- Ru_4 on clean distorted-cubic TaN(100), lowest form found, unreacted with the surface: PBEsol (remark: the same calculation in r2SCAN+rVV10 missed its lab check; rests on an intact structure that is metastable against reacting with the surface; a soft, vacancy-free slab, unlike the real crystal) island binding energy per atom with respect to well-separated adatoms (> 0 if bound) 0.56 eV, energy to remove one atom from the cluster as an isolated adatom 0.71 eV
- Sb_5 cluster adsorbed on W(110), lowest form found, unreacted with the surface: PBEsol (remark: the same calculation in r2SCAN+rVV10 missed its lab check) island binding energy per atom with respect to well-separated adatoms (> 0 if bound) -0.14 eV, per-atom atomization energy of the supported cluster, to free atoms and the bare surface 4.92 eV, E_3 + E_2 − EN (adsorbed clusters, N the total number of atoms) -0.10 eV
- Nb_4 adsorbed on a 2D h-BN monolayer, lowest form found, unreacted with the surface: rev-vdW-DF2 (remark: the same calculation in r2SCAN+rVV10 missed its lab check) island binding energy per atom with respect to well-separated adatoms (> 0 if bound) 3.23 eV, energy to remove one atom from the cluster as an isolated adatom 3.44 eV, energy per atom above the bulk-metal reference 3.06 eV, E_2 + E_2 − EN (adsorbed clusters, N the total number of atoms) 4.25 eV
- cluster of 6 Ni atoms on the bare TiN(100) surface, lowest form found, unreacted with the surface: r2SCAN+rVV10 (remark: this method missed its lab check) island binding energy per atom with respect to well-separated adatoms (> 0 if bound) 1.04 eV, energy to remove one atom from the cluster as an isolated adatom 1.07 eV, energy per atom above the bulk-metal reference 1.15 eV, per-atom atomization energy of the supported cluster, to free atoms and the bare surface 3.70 eV, E_4 + E_2 − EN (adsorbed clusters, N the total number of atoms) 1.49 eV, E_3 + E_3 − EN (adsorbed clusters, N the total number of atoms) 1.98 eV
- cluster of 5 Ir atoms on the bare IrO2(110) surface, lowest form found, unreacted with the surface: r2SCAN+rVV10 (remark: this method missed its lab check; may include a change of the surface itself; the thin slab distorts) island binding energy per atom with respect to well-separated adatoms (> 0 if bound) 1.72 eV, energy to remove one atom from the cluster as an isolated adatom 2.32 eV
- supported Ru_2 cluster on SiC(0001) (4H polytype, one terminal H on every top Si site), lowest form found, including any reaction with the surface: r2SCAN+rVV10 (remark: this method missed its lab check; it reacts with the surface, and a lower structure may well be missing) island binding energy per atom with respect to well-separated adatoms (> 0 if bound) 1.12 eV, energy per atom above the bulk-metal reference 2.48 eV, per-atom atomization energy of the supported cluster, to free atoms and the bare surface 4.19 eV
- Ru_6/1T-PtSe2 (monolayer), lowest form found, unreacted with the surface: rev-vdW-DF2 (remark: the same calculation in r2SCAN+rVV10 missed its lab check; rests on an intact structure that is metastable against reacting with the surface) island binding energy per atom with respect to well-separated adatoms (> 0 if bound) 1.24 eV, energy to remove one atom from the cluster as an isolated adatom 2.47 eV, energy per atom above the bulk-metal reference 2.42 eV, per-atom atomization energy of the supported cluster, to free atoms and the bare surface 4.74 eV
- cluster of 6 In atoms on the bare MgO(100) surface, lowest form found, unreacted with the surface: r2SCAN+rVV10 (remark: this method missed its lab check) island binding energy per atom with respect to well-separated adatoms (> 0 if bound) 1.12 eV, energy to remove one atom from the cluster as an isolated adatom 1.52 eV, per-atom atomization energy of the supported cluster, to free atoms and the bare surface 2.01 eV, E_4 + E_2 − EN (adsorbed clusters, N the total number of atoms) 1.12 eV, E_3 + E_3 − EN (adsorbed clusters, N the total number of atoms) 2.07 eV